DFT results

formula & system & functional & remark & relative energy with respect to AbA BcB stacking [meV per unit cell] & interlayer separation measured between the facing planes of atoms [Å] \\
\hline
2L WSe$_2$ (R-type, midpoint of the AbA BcB → AbA CaC path) & ε$_{biaxial}$ = -2%, registry given bottom first, anions in caps & optB86b-vdW & not checked against measurements; sensitive to the choice of valence shells & 14.39 & 3.337 \\